Formula, Symmetry, Method, Formation energy from the elements [eV atom⁻¹]
Bi4O3(BO3)2, P21/c, "r²SCAN, corrected for spin-orbit coupling", -1.64